First-principles data

DFT-LDA predicts that substitutional Au on the Mg site (Au_{Mg}) in beta-magnesium dichloride in P-3m1 (1/9 substitution) has a calculated maximum bandgap in the neighbourhood of the Fermi energy of 2.624 eV and a calculated energy separation between the highest filled and lowest empty states of 0.059 eV. Experimentally, undoped MgCl2 (R-3m) has a band gap of 9.2 eV.